First-principles data

| Crystal | Symmetry | System | Functional | Remark | Δρ0/c in the dilute limit [μΩ cm per at.%] |
|---|---|---|---|---|---|
| cubic CoSi₂ | Fm3̄m, cubic | single additional P atom, occupying a Co site after displacing its Co atom | PBEsol + defect scattering theory | not checked against measurements; a host atom left its site as it relaxed; probably only metastable against splitting into two defects | 13.7 |
| cubic Nb | Im3̄m, cubic | nearest-neighbor V_Nb–Oᵢ pair | LAK + defect scattering theory | - | 8.31 |
| cubic Al₃Zr | Pm3̄m, cubic | nearest-neighbor V_Al–Oᵢ pair | r2SCAN + defect scattering theory | not checked against measurements; probably only metastable against splitting into two defects | 15.2 |
| cubic OsAl | Pm3̄m, cubic | rearranged defect that replaces one Al with N | r2SCAN + defect scattering theory | not checked against measurements; may depend on the cell's size; spin-orbit coupling would change it; probably only metastable against splitting into two defects | 16.4 |